Task: estimate the PBEsol result for Co4Ni (1 0 0) [C2/m] (3.5 Å thick layer).
Answer: total magnetic moment per atom 1.54 μB per atom

Task: estimate the PBEsol result for Ta2Nb2CrN5 [I4mm] (remark: not the ground state).
Answer: total magnetic moment per atom 0.26 μB per atom